{"formula": "iron", "sg": "Fm-3m", "case": "(111) surface, film thickness 7.9 Å", "observed": "Fe (bcc, Im-3m): work function 4.81 eV (single crystal, (111) face, photoemission)", "xc": "GGA-PBEsol", "WF [eV]": 5.36}
{"formula": "Sn3H", "case": "2D slab, Cl substituted for the outermost H atoms", "xc": "MS2", "WF [eV]": 6.22}
{"formula": "Sn2GeSSe5", "case": "sheet", "xc": "PBE+D3", "remark": "doubtful", "valence band maximum below the vacuum level [eV]": 6.01}
{"formula": "MoNiP2", "sg": "P63/mmc", "case": "neutral molybdenum antisite on the phosphorus site (Mo_P), 32-atom host supercell", "xc": "GGA-PBE", "density of states within about 0.4 eV of the Fermi energy [states/eV per atom]": 0.371}
{"formula": "SrPbZrTiO6", "sg": "Pm", "xc": "SevenNet-l3i5 (machine-learned potential)", "ω_max(Γ) of the simulation cell [1/cm]": 711.6}
{"formula": "Al2InScN4", "sg": "I-4", "xc": "GGA-PBEsol", "length of lattice vector a [Å]": 4.685, "c-axis length [Å]": 9.069}
{"formula": "Co3Cu2", "sg": "C2/m", "xc": "GGA-PBE", "magnetic moment per atom [μB per atom]": 0.98}
{"formula": "wurtzite zinc oxide", "observed": "band gap 3.2 eV (wurtzite)", "xc": "LDA", "calculated maximum gap around the Fermi energy [eV]": 0.606, "calculated ε(lowest unoccupied) − ε(highest occupied) [eV]": 0.606}